Simulation summary

[DFT (PBE)] In3AlAs4 (space group Pmm2), on the lattice of In3AlP4: theoretical min. direct gap = 0.569 eV
[PET-OMat-S (machine-learned potential)] cubic perovskite caesium cadmium fluoride (space group #221) (remark: without LO-TO splitting): highest optical phonon frequency at Γ = 339 cm⁻¹